DFT results

We ran B2GP-PLYP-D3(BJ)//ωB97X-D3(BJ) on gaseous GaMe2(CH2SiMe3) (name: dimethyl(trimethylsilylmethyl)gallium) and found that its ionisation energy (vertical) is 8.96 eV. When gaseous As(OH)2 (name: dihydroxoarsenic) is calculated with B2GP-PLYP-D3(BJ)//ωB97X-D3(BJ) (remark: not checked against measurements), the ionisation energy (vertical) is 7.76 eV, the adiabatic ionization energy is 7.47 eV, the EA_v is 0.16 eV, the adiabatic electron affinity EA_ad is 0.72 eV and the negative-ion vertical detachment energy is 0.95 eV. When gaseous AlMe(iPr) (name: isopropyl(methyl)aluminium) is calculated with r²SCAN-D4//ωB97X-D3(BJ) (remark: not checked against measurements), the ionisation energy (vertical) is 6.86 eV, the EA_v is 0.52 eV, the adiabatic electron affinity EA_ad is 0.82 eV and the negative-ion vertical detachment energy is 1.03 eV. We ran r²SCAN-D4//ωB97X-D3(BJ) on gaseous P(NMe2)2 (name: bis(dimethylamido)phosphorus) (remark: not checked against measurements) and found that its ionisation energy (vertical) is 6.07 eV, its adiabatic ionization energy is 5.54 eV, its adiabatic electron affinity EA_ad is 0.49 eV and its negative-ion vertical detachment energy is 0.91 eV. We ran PBE0-D3(BJ)//ωB97X-D3(BJ) on gaseous PtCl4 (name: platinum tetrachloride) (remark: not checked against measurements) and found that its ionisation energy (vertical) is 10.55 eV, its EA_v is 4.85 eV, its adiabatic electron affinity EA_ad is 4.96 eV and its negative-ion vertical detachment energy is 5.08 eV. When gaseous GaCl2(NH2) (name: amidodichlorogallium) is calculated with B2GP-PLYP-D3(BJ)//ωB97X-D3(BJ), the ionisation energy (vertical) is 10.38 eV. When gaseous ZrHF2 (name: difluorohydridozirconium) is calculated with ωB97M-V//ωB97X-D3(BJ) (remark: not checked against measurements), the ionisation energy (vertical) is 8.04 eV, the adiabatic ionization energy is 7.69 eV, the EA_v is 0.76 eV, the adiabatic electron affinity EA_ad is 0.82 eV and the negative-ion vertical detachment energy is 0.87 eV. We ran PBE0-D3(BJ)//ωB97X-D3(BJ) on gaseous Nb(OEt)5 (name: pentaethoxoniobium) (remark: not checked against measurements) and found that its ionisation energy (vertical) is 8.96 eV, its adiabatic ionization energy is 7.81 eV, its adiabatic electron affinity EA_ad is 0.54 eV and its negative-ion vertical detachment energy is 1.23 eV. When gaseous Ir(acac)(CO)2 (name: (acetylacetonato)dicarbonyliridium) is calculated with ωB97M-V//ωB97X-D3(BJ) (remark: not checked against measurements), the ionisation energy (vertical) is 8.16 eV, the adiabatic ionization energy is 7.90 eV, the EA_v is 0.12 eV, the adiabatic electron affinity EA_ad is 0.44 eV and the negative-ion vertical detachment energy is 0.69 eV. We ran PBE0-D3(BJ)//ωB97X-D3(BJ) on gaseous SnBr3 (name: tin tribromide) (remark: not checked against measurements) and found that its ionisation energy (vertical) is 9.02 eV, its adiabatic ionization energy is 8.26 eV, its EA_v is 3.22 eV, its adiabatic electron affinity EA_ad is 3.91 eV and its negative-ion vertical detachment energy is 4.26 eV. When gaseous Rh(EtCp)(C2H4) (name: (ethylcyclopentadienyl)(ethylene)rhodium) is calculated with r²SCAN-D4//ωB97X-D3(BJ) (remark: not checked against measurements), the ionisation energy (vertical) is 6.63 eV, the adiabatic ionization energy is 6.39 eV, the EA_v is 0.62 eV, the adiabatic electron affinity EA_ad is 1.00 eV and the negative-ion vertical detachment energy is 1.41 eV. When gaseous AlH(OEt) (name: ethoxohydridoaluminium) is calculated with CCSD(T)//ωB97X-D3(BJ) (remark: not checked against measurements), the ionisation energy (vertical) is 7.61 eV, the adiabatic ionization energy is 6.72 eV, the EA_v is 0.83 eV, the adiabatic electron affinity EA_ad is 1.21 eV and the negative-ion vertical detachment energy is 1.55 eV. We ran CCSD(T)//ωB97X-D3(BJ) on gaseous Se(NHMe)2 (name: bis(methylamido)selenium) (remark: not checked against measurements) and found that its ionisation energy (vertical) is 8.58 eV and its adiabatic ionization energy is 7.69 eV. When gaseous As(vinyl) (name: vinylarsenic) is calculated with PBE0-D3(BJ)//ωB97X-D3(BJ) (remark: not checked against measurements), the ionisation energy (vertical) is 8.36 eV, the adiabatic ionization energy is 8.30 eV, the EA_v is 0.95 eV, the adiabatic electron affinity EA_ad is 1.03 eV and the negative-ion vertical detachment energy is 1.04 eV. When gaseous ZnEt(NHMe) (name: ethyl(methylamido)zinc) is calculated with r²SCAN-D4//ωB97X-D3(BJ) (remark: not checked against measurements), the ionisation energy (vertical) is 7.79 eV and the adiabatic ionization energy is 7.59 eV. We ran r²SCAN-D4//ωB97X-D3(BJ) on gaseous Ru(PhEt) (name: (ethylbenzene)ruthenium) (remark: not checked against measurements) and found that its ionisation energy (vertical) is 6.16 eV, its adiabatic ionization energy is 6.11 eV, its EA_v is 0.61 eV, its adiabatic electron affinity EA_ad is 0.66 eV and its negative-ion vertical detachment energy is 0.62 eV. We ran CCSD(T)//ωB97X-D3(BJ) on gaseous MoCl2(OH) (name: dichloro(hydroxo)molybdenum) (remark: not checked against measurements) and found that its ionisation energy (vertical) is 8.93 eV, its adiabatic ionization energy is 8.45 eV, its EA_v is 1.24 eV, its adiabatic electron affinity EA_ad is 1.85 eV and its negative-ion vertical detachment energy is 2.91 eV. When gaseous Co(NO) (name: nitrosylcobalt) is calculated with PBE0-D3(BJ)//ωB97X-D3(BJ) (remark: a ground state's spin is unsure; lacks the spin-orbit correction; a species has a lower electronic state than the one used; not a one-electron transition, so may not be a spectrum's first strong band), the ionisation energy (vertical) is 8.15 eV. We ran r²SCAN-D4//ωB97X-D3(BJ) on gaseous YCl3(AsH3) (name: (arsine)trichloroyttrium) (remark: not checked against measurements) and found that its ionisation energy (vertical) is 10.15 eV, its adiabatic ionization energy is 9.38 eV, its EA_v is 0.55 eV, its adiabatic electron affinity EA_ad is 1.15 eV and its negative-ion vertical detachment energy is 1.53 eV. When gaseous HfEtCl (name: chloro(ethyl)hafnium) is calculated with PBE0-D3(BJ)//ωB97X-D3(BJ) (remark: not checked against measurements; the spin-orbit correction may lower a closed shell slightly too much), the ionisation energy (vertical) is 6.97 eV, the adiabatic ionization potential with rearrangement of the cation is 6.39 eV, the EA_v is 0.77 eV and the adiabatic electron affinity EA_ad is 0.85 eV. We ran ωB97M-V//ωB97X-D3(BJ) on gaseous MeCHO (name: acetaldehyde) and found that its ionisation energy (vertical) is 10.18 eV and its adiabatic ionization energy is 10.07 eV. We ran ωB97M-V//ωB97X-D3(BJ) on gaseous NFBr2 (name: dibromofluoroamine) and found that its ionisation energy (vertical) is 10.45 eV. When gaseous P(vinyl)3 (name: trivinylphosphine) is calculated with ωB97M-V//ωB97X-D3(BJ) (remark: not checked against measurements), the ionisation energy (vertical) is 8.26 eV and the adiabatic ionization energy is 7.58 eV. When gaseous AsH2Ph (name: phenylarsine) is calculated with CCSD(T)//ωB97X-D3(BJ) (remark: not checked against measurements), the ionisation energy (vertical) is 9.32 eV and the adiabatic ionization energy is 8.51 eV. We ran B2GP-PLYP-D3(BJ)//ωB97X-D3(BJ) on gaseous ZnClBr (name: bromochlorozinc) and found that its ionisation energy (vertical) is 11.06 eV. When gaseous CrO2H(OiPr) (name: hydrido(isopropoxo)dioxochromium) is calculated with PBE0-D3(BJ)//ωB97X-D3(BJ) (remark: not checked against measurements; the double hybrid and the other functionals disagree), the ionisation energy (vertical) is 10.84 eV, the adiabatic ionization potential with rearrangement of the cation is 7.21 eV, the EA_v is 2.01 eV, the adiabatic electron affinity EA_ad is 2.67 eV and the negative-ion vertical detachment energy is 3.24 eV. We ran ωB97M-V//ωB97X-D3(BJ) on gaseous Mo(EtCp)(CO) (name: carbonyl(ethylcyclopentadienyl)molybdenum) and found that its ionisation energy (vertical) is 6.46 eV and its adiabatic ionization energy is 6.17 eV. We ran r²SCAN-D4//ωB97X-D3(BJ) on gaseous AuS (name: gold monosulfide) (remark: not checked against measurements) and found that its ionisation energy (vertical) is 8.97 eV, its adiabatic ionization energy is 8.95 eV, its EA_v is 2.35 eV, its adiabatic electron affinity EA_ad is 2.35 eV and its negative-ion vertical detachment energy is 2.36 eV. When gaseous SiFBr2I (name: dibromofluoroiodosilane) is calculated with ωB97M-V//ωB97X-D3(BJ), the ionisation energy (vertical) is 10.13 eV and the adiabatic ionization energy is 9.87 eV. When gaseous AlMe2(NCO) (name: (isocyanato)dimethylaluminium) is calculated with CCSD(T)//ωB97X-D3(BJ) (remark: not checked against measurements), the ionisation energy (vertical) is 10.18 eV, the adiabatic ionization energy is 9.53 eV, the adiabatic electron affinity EA_ad is 0.46 eV and the negative-ion vertical detachment energy is 1.37 eV. We ran ωB97M-V//ωB97X-D3(BJ) on gaseous Si(NH2) (name: amidosilicon) (remark: not checked against measurements) and found that its ionisation energy (vertical) is 6.70 eV and its adiabatic ionization energy is 6.63 eV. We ran PBE0-D3(BJ)//ωB97X-D3(BJ) on gaseous Cu(acac)(NH3) (name: (acetylacetonato)(ammine)copper) (remark: not checked against measurements; the double hybrid and the other functionals disagree) and found that its ionisation energy (vertical) is 6.76 eV and its adiabatic ionization energy is 6.35 eV.